First-principles data

When Sn$_2$Cu$_4$K in #166 is calculated with r²SCAN+rVV10, the formation enthalpy is -0.06 eV atom⁻¹.
When Co$_2$NiTe$_6$ in #12 is calculated with r2SCAN (remark: the magnetic order is undecided), the net magnetic moment μ is 0.09 μB/atom.
When SnMn$_8$C$_4$ in #87 is calculated with r2SCAN, the volume per atom is 11.3 Å³ per atom.
We ran the study of a defect (r²SCAN+rVV10, against HSE06's band edges) on the point defect Li$_{i}$ in Sn$_3$O$_4$F$_4$ in #115 and found that its energy of formation of the defect with the Fermi energy at the gap centre, in the growth limit that favours it is 0.16 eV and its interstitial E$_f$ at E$_F$ = E$_g$/2 (elemental chemical potential) is -4.13 eV.
We ran r²SCAN+rVV10 on the (211) surface of half-Heusler LiMgSb in F-43m and found that its surface formation energy is 0.81 J/m².
We ran HSE06 on SiC in Pnnm and found that its formation enthalpy is -0.23 eV atom⁻¹. Experiment gives SiC (phase not stated) a formation enthalpy of -65.3 kJ/mol (298 K).
We ran r²SCAN+rVV10 on zinc-blende beryllium selenide in #216 (face: (0 0 1)) and found that its surface energy γ of the (001) face with its energetically favored termination is 1.12 J/m².
We ran r2SCAN on InY$_3$As$_2$Te$_2$ in #166 and found that its formation enthalpy is -1.47 eV atom⁻¹.
When Sc$_2$Cs$_3$Te$_4$ in #164 is calculated with r²SCAN+rVV10, the volume per atom is 40.8 Å³ per atom.
We ran r2SCAN on Ca3PtO6 in R-3 and found that its largest site-resolved magnetic moment is 0.66 μB, its saturation magnetisation μ_0M_s is 0.17 T, its absolute value of the spin polarization at E$_F$ is 100 % and its magnetic energy difference ΔE = E$_{other}$ − E$_{FM}$ (lowest-energy other order) is 19 meV per magnetic atom.
When the (201) surface plane of CoHoSi in #62 is calculated with r2SCAN, the work function φ is 3.68 eV.
We ran r²SCAN+rVV10 on V$_2$CrBeB$_2$O$_{12}$ in #5 and found that its volume per atom is 13.4 Å³ per atom.
We ran HSE06+D3 on InHg$_2$AgTe$_4$ in #121 and found that its calculated band gap E$_g$ is 0.58 eV.
When the (221) surface plane of SnP$_2$N$_4$ in #35 is calculated with r²SCAN+rVV10 (remark: may be polar), the surface formation energy is 1.68 J/m².
We ran r2SCAN on Ga$_4$ZnPt$_4$Si$_3$ in #215 and found that its formation enthalpy is -0.55 eV atom⁻¹.
When Li16Zn8Ge8O31(O2) in P1 is calculated with r2SCAN, the self-trapping energy of the hole polaron is 1.14 eV and the self-trapped hole (STH) level above E$_v$ is 2.43 eV.
We ran r2SCAN on IrO in P42/mmc and found that its crystallographic density D$_x$ is 15.07 g/cc, its atomisation energy per atom is 5.28 eV atom⁻¹ and its electronic density of states at the Fermi level N(E$_F$) is 0.393 per eV per atom.
We ran r²SCAN+U on MoNi$_2$O$_6$ in #150 and found that its largest site-resolved magnetic moment is 1.60 μB, its saturation magnetisation μ_0M_s is 0.26 T and its magnetic energy difference ΔE = E$_{other}$ − E$_{FM}$ (lowest-energy other order) is 12 meV per magnetic atom.
We ran r²SCAN+U on AuMn$_2$LaTe$_2$O$_{12}$ in #2 and found that its crystallographic density D$_x$ is 6.07 g/cc and its formation energy with respect to competing phases is 29 meV/atom.
We ran r2SCAN on V$_4$Sn$_3$O$_{16}$ in #12 and found that its net magnetic moment μ is 0.00 μB/atom.
When V$_4$Sc$_{11}$O$_{25}$ in #1 is calculated with r²SCAN+U, the bulk elastic modulus is 187 GPa.
We ran r2SCAN on the (001) surface plane of Cu$_2$Y$_2$O$_5$ in #62 and found that its surface formation energy is 0.97 J/m².
When Be$_2$AuPd in #225 is calculated with r2SCAN, the shear modulus G is 55 GPa and the elastic modulus is 150 GPa.
When W$_3$AlGaO$_{12}$ in #198 is calculated with r2SCAN, the bulk elastic modulus is 70 GPa.
We ran a learned potential, harmonic, on a structure that the potential relaxed and DFT didn't on MnLi$_{15}$O$_7$N in #6 and found that its lowest zone-center optical phonon frequency (MLIP, imaginary shown as negative) is 79 cm^-1, its MLIP highest zone-center phonon frequency without the non-analytical correction is 703 cm^-1, its lowest vibrational wavenumber among modes that double the unit cell (machine-learned force field, negative when imaginary) is -35 cm^-1, its imaginary soft-mode frequency from an ML potential (most negative value, 0 if none) is -35 cm^-1 and its MLIP maximum phonon frequency is 735 cm^-1.
When CdCa$_9$O$_{10}$ in #12 is calculated with r2SCAN, the bulk elastic modulus is 119 GPa.
When the (010) surface plane of AlRh$_2$Nd$_2$ in #64 is calculated with RPBE (remark: on (010), next to Al and Nd), the RPBE activation energy for N$_2$* dissociation is 1.38 eV, the activation barrier E$_a$ for dissociating gaseous N$_2$ on the surface, calculated with the RPBE functional is 0.68 eV, the RPBE energy of N$_2$ fragments coadsorbed on neighboring sites is -1.25 eV and the E$_{TS}$ for N$_2$ dissociation in RPBE is 0.68 eV.
We ran r2SCAN on Ti$_5$Si$_4$ in #92 and found that its crystallographic density D$_x$ is 4.30 g/cc, its formation energy with respect to competing phases is -21 meV/atom, its atomisation energy per atom is 5.50 eV atom⁻¹ and its electronic density of states at the Fermi level N(E$_F$) is 0.60 per eV per atom. As measured, it has a density of 4.25 g/cm³ (tetragonal).
When Sn$_4$Cu$_3$I in #166 is calculated with r²SCAN+rVV10, the formation enthalpy is 0.03 eV atom⁻¹.
We ran r²SCAN+rVV10 on Cu5Pb2Sn4 in P-3m1 and found that its volume per atom is 20.2 Å³ per atom.
When Ba$_3$Si$_4$Se in #62 is calculated with r2SCAN, the crystallographic density D$_x$ is 3.94 g/cc, the formation energy with respect to competing phases is 7 meV/atom and the atomisation energy per atom is 4.35 eV atom⁻¹.
When Cu$_{10}$Ag$_{12}$Li$_{12}$Te$_3$I$_{32}$ in #3 is calculated with r²SCAN+rVV10, the volume per atom is 32.6 Å³ per atom.